With vdW-DF2, we obtain for CuCd(SeO3)2 [P21/c] a spin moment per Cu atom of 0.59 μ_B.